Simulation summary

* low-density a-InGaZnO4 (ρ = 5.24 g/cm³), O atom (bonded to 3 In; 3.27 Å from the defect) at an O vacancy holding one H (charge -1; as H on metal; the missing O was bonded to 1 In, 1 Ga and 1 Zn; nearest metals Zn at 1.5 Å, Ga at 1.9 Å, In at 2.2 Å, Zn at 2.7 Å and In at 3.1 Å): DFT (r2SCAN) (remark: such values missed their lab check; a learned potential made the glass; metals trap two of the electrons, and in HSE06 such forms are almost never as stable as charge +1) oxygen-17 quadrupolar coupling C_Q 4.55 MHz, quadrupolar asymmetry 0.63